Computed values

DFT (PBE) run on Ti3Rh [Pm-3n] finished: density = 6.46 g/cm^3, cohesive energy per atom = 5.81 eV/atom, density of states at the Fermi energy = 1.64 per eV per atom
DFT (PBE) run on WMnFe2 [F-43m] finished: density = 11.67 g/cm^3, formation energy with respect to competing phases = 86 meV per atom, cohesive energy per atom = 5.49 eV/atom, density of states at the Fermi energy = 0.53 per eV per atom